Computed values

Formula; Symmetry; System; Theory; Remark; Result
gaseous PMe2(iPr); -; name: isopropyldimethylphosphine; binary-encounter-Bethe (BEB) theory on Hartree-Fock orbitals with an ωB97M-V threshold; not checked against measurements; "rate coefficient for ionization by electron impact (Maxwell–Boltzmann distribution, k_BT_e = 2 eV) 5.9e-16 m³/s; rate coefficient for ionization by electron impact (Maxwell–Boltzmann distribution, k_BT_e = 3 eV) 4e-15 m³/s; rate coefficient for ionization by electron impact (Maxwell–Boltzmann distribution, k_BT_e = 5 eV) 2.4e-14 m³/s; rate coefficient for ionization by electron impact (Maxwell–Boltzmann distribution, k_BT_e = 10 eV) 1.2e-13 m³/s"
Me2AlCl on bare Co(0001); -; coverage 1.19 per nm², reacted: split into AlCH3 (on Co), CH3 (on Co) and Cl (on Co), 1 Al-C and 1 Al-Cl bonds opened; rev-vdW-DF2; "the same calculation in r2SCAN+rVV10 missed its lab check; counts from the monomer, though the vapour can be largely dimers; other products may be lower"; reactive adsorption energy from the gas (negative if exothermic) -2.03 eV
gas-phase dissociative ionization e⁻ + TiEtCl → TiCl⁺ + C2H5 + 2 e⁻; -; -; PBE0-D3(BJ)//ωB97X-D3(BJ); not checked against measurements; 0 K thermochemical threshold energy 9.52 eV
amorphous InGaZnO4 of low density (4.75 g/cm³); -; "In atom (bonded to 4 O; to 5 O without the defect; 2.32 Å from the defect) at an O vacancy (charge +2; the missing O was bonded to 1 In and 2 Zn; nearest metals In at 2.3 Å, Zn at 2.5 Å, Zn at 2.8 Å, Ga at 3.2 Å and Ga at 3.4 Å)"; HSE06 on r2SCAN geometries; "such values missed their lab check, which had only other elements; a learned potential made the glass"; quadrupole coupling constant C_Q of ¹¹⁵In 498 MHz
the gas-phase reaction AsH2I → AsH + HI; -; -; transition-state theory on ωB97M(2)//ωB97M-V; "not checked against measurements; the products need a change of spin"; "log10 of the high-pressure-limit rate constant in s⁻¹ at 200 °C -11.5; log10 of the high-pressure-limit rate constant in s⁻¹ at 300 °C -7.0; log10 of the high-pressure-limit rate constant in s⁻¹ at 400 °C -3.8"
SiH2Cl2 adsorbed on α-cristobalite SiO2(101) with 2.4 OSiMe3 and 2.4 OH per nm²; -; coverage 0.61 per nm², intact; r2SCAN+rVV10; "distant slab atoms move, so it may depend on the cell's size; one of several forms of this termination"; "shortest nonbonded Si···O distance between adsorbate Si and surface O 2.98 Å; largest Si-Cl bond length change upon adsorption 0.032 Å; largest Si-H bond length change upon adsorption -0.012 Å"
Ta replacing Si at the (011) twin boundary in C54-phase TiSi2; -; one solute atom per 1.13 nm², with a the shortest axis and c the longest; PBEsol; "not checked against measurements; the fracture surfaces are metastable"; Rice-Wang strengthening energy per solute atom (positive = strengthening, negative = embrittling), solute in its most stable site on either fracture surface -0.71 eV
interstitial O at the coincidence interface of Si-terminated NiSi2(111) with Ti-terminated TiN(111); -; one solute atom per 0.88 nm², matched at 7:12 surface cells, rotated by 10.9°, TiN strained by -2.8% and -2.8%; r2SCAN; "not checked against measurements; an idealized interface, with no sites tried inside the TiN; the conductor would break within itself first"; energy to move a solute from an interstitial site in bulk NiSi2 to the TiN fracture surface (negative if bound) -4.50 eV
the aqueous cleavage of the Si-Si bond of SiH2(OH)-SiH2PH2 (a cluster model of phosphorus-doped silicon) by HF; -; 3 further explicit waters, etchant at 1 mol/L, associative path; LC-ωPBE-D3(BJ)/SMD//B3LYP-D4; this method missed its lab check; "overall free-energy barrier ΔG‡ (25 °C, largest climb from the reactants or any earlier minimum) 101.7 kJ mol⁻¹; log₁₀(k_TST/s⁻¹) per bond (25 °C, [etchant] = 1 M) -5.0"
3C-silicon carbide; No. 216; boron-nitrogen pair (B_C–N_C), in its lowest form at each charge; r2SCAN; not checked against measurements; "lowest eigenvalue of the elastic dipole tensor in charge state 0 (positive for lattice expansion) 3.0 eV; intermediate eigenvalue of the elastic dipole tensor in charge state 0 (positive for lattice expansion) 3.2 eV; elastic dipole tensor, max. principal value (q = 0, > 0 for expansion) 3.7 eV"
N on O's site in amorphous In-Zn oxide (In:Zn = 1:2); -; Fermi level at the conduction band minimum, against ½N2 and ½O2; HSE06; "a learned potential made the glass; not checked against measurements, and a related check on crystals missed; a single hole may be bound too weakly"; standard deviation of the formation energy over sites, charge state 0 0.18 eV
isolated neutral Ca–Ta atom pair; -; lowest electronic state found, spin-unrestricted; scalar-relativistic r2SCAN; -; "⟨S²⟩(R = 0.3 Å) 0.76; ⟨S²⟩(R = 0.35 Å) 0.79; ⟨S²⟩(R = 0.4 Å) 0.77; ⟨S²⟩(R = 0.45 Å) 0.77; ⟨S²⟩(R = 0.5 Å) 0.76; ⟨S²⟩(R = 0.6 Å) 0.76"
m-hafnia; -; barium substitutional on hafnium (Ba_Hf), net spin 1 μB at charge -1 and 0 μB at charge -2; r2SCAN; "one charge is never the lowest (negative U); the host also self-traps holes; from an extrapolated curve; such barriers missed their lab check, and real ones can be far lower"; classical hole capture barrier at charge -2 from the configuration coordinate diagram 0.01 eV
bare W(110); -; "reaction Hf(OiPr)4 → C12H27HfO4* + H* (by C-H scission; Hf(OiPr)4 = tetraisopropoxohafnium) at a full inhibitor layer of butanethiol (bound by BuSH → C4H9* + S* + ½ H2; 2.7 per nm²), 1.48 nm² cell, gas at 10 Pa"; transition-state theory on optB88-vdW//r2SCAN+rVV10; "not checked against measurements; an unconfirmed saddle; with estimated vibrations"; "lg(k_rev/s⁻¹), T = 250 °C 1.8; log10 of the reactive sticking probability at 250 °C -9.6"
vacuum-separated Hf0.5Zr0.5O2 (001) slab containing 6 cation layers and constructed from the monoclinic structure (space group P21/c); -; Hf and Zr in alternate planes, 2×1 cell, bare; r2SCAN+rVV10; "the same calculation in HSE06 missed its lab check; the k-mesh can miss a band edge"; "bulk-referenced ionization potential on the side with the higher vacuum level 8.27 eV; ionisation energy from the bulk band edge (face with the lower vacuum level) 7.79 eV"
wurtzite ZnO with La on 12.5% of the cation sites and compensating vacancies on 6.25% of the cation sites; -; stress-free, one quasi-random Zn39La6O48 cell, single domain; r2SCAN; "the same calculation in r2SCAN+rVV10 missed its lab check; uncertain, as one strain is very soft"; "d33 15.3 pm/V; d31 -7.0 pm/V; d15 -16.8 pm/V"
ZrO2; P42/nmc; interstitial Pt; HSE06; -; "d_min(Pt–O), q = +5 1.95 Å; d_min(Pt–O), q = +4 1.98 Å; d_min(Pt–O), q = +2 1.96 Å; d_min(Pt–O), q = 0 1.96 Å"
substitutional Al at the Si site 4.4 Å below the Co/Si-terminated CoSi(100) surface; -; -; BEEF-vdW on rescaled rev-vdW-DF2 geometries; "the same calculation in rev-vdW-DF2 missed its lab check on pure metals; the clean slab may be magnetic"; formation energy of substitutional Al on the Si site (referenced to the elemental solids) 0.03 eV
dissociation of adsorbed CH3N into adsorbed CH3 and N on Ru(10-15); -; -; harmonic transition-state theory on rev-vdW-DF2; this method missed its lab check on barriers; "log10 of the rate constant of the forward reaction in s⁻¹ at 200 °C -0.3; log10 of the rate constant of the forward reaction in s⁻¹ at 300 °C 2.1; log10 of the rate constant of the forward reaction in s⁻¹ at 400 °C 3.8; log10 of the reverse rate constant in s⁻¹ at 300 °C, per site at unit coverages -3.0"
one absorbed water molecule (undissociated or split into a hydroxyl pair) in an amorphous oxide with cation ratio In:Ga:Zn = 3:2:1; -; at a site beside a void where it rests at charge 0 as two hydroxyls, with O bonded to Ga at 1.88 Å, In at 2.24 Å, and O bonded to Ga at 1.98 Å, In at 2.19 Å, In at 2.37 Å; HISS; "a learned potential made the glass; not checked against measurements, and a related check on crystals missed; one site in one model"; E(2 OH) − E(intact molecule) -1.00 eV
hexafluoroacetylacetone (enol) adsorbed on amorphous Al2O3 with 7.2 OH per nm²; -; coverage 0.90 per nm², intact; RPBE-D3//r2SCAN+rVV10; "not checked against measurements; one small patch, and a learned potential made the glass; the surface is metastable, as it has a lower form"; energy of adsorption, negative when adsorption is favorable -1.04 eV
reaction Ni(iPr-dad)2(g) + 1/3 Si3H8(g) → NiSi(s) + 10/3 CH3CHCH2(g) + 2 CH3CN(g) + 2 HCN(g) + 10/3 H2(g); -; iPr-dad: 1,4-diisopropyl-1,4-diazabutadiene; r2SCAN+rVV10//rev-vdW-DF2; this method missed its lab check, putting depositions too far uphill; "ΔE_rxn (electronic) 6.31 eV; Gibbs reaction energy at 200 °C, all gases at 1 bar each -1.88 eV; Gibbs reaction energy at 300 °C, all gases at 1 bar each -3.37 eV; Gibbs reaction energy at 400 °C, all gases at 1 bar each -4.85 eV"
O dangling bond (backed by one Si) near the interface of SiO2 on the polar faces of 4H-SiC; -; 3.3 Å into the amorphous SiO2 from interface 1, the Si face, (0001), of 4H-SiC against SiO2, total charge 0, reaction: O-H → bare O + H on a nearby anion; HSE06; "one path at one site in one model; the products have a lower arrangement; not checked against measurements"; "reverse activation energy 0.03 eV; energy difference between final and initial states, E_f − Ei 2.60 eV"
first transition state in the aqueous oxidation of the Si-Ge bond of SiH2(GeH3)-GeH3 (a cluster model of SiGe) by H2O2 with NH3; -; "3 further explicit waters, etchant at 1 mol/L, its parts already together, multistep oxidation; at this point: Si-O forms"; ωB97M-V/SMD//B3LYP-D4; -; "WBI(Si–Ge_leaving) 0.97; IAO net charge q(Si) of the central atom 0.36 e; IAO partial charge of the leaving germanium atom 0.21 e; forming-bond Si–O Wiberg index 0.15"